O vacancy with added 2 H near the interface of nitrided SiO2 on the polar faces of 4H-SiC, 0.9 Å into the amorphous SiO2 from interface 1, the Si face, (0001), of 4H-SiC against nitrided SiO2 / HISS (remark: one site in one model; the same calculation in HSE06 missed its lab check) / +2/0 trap level above the valence band edge of 4H-SiC 0.95 eV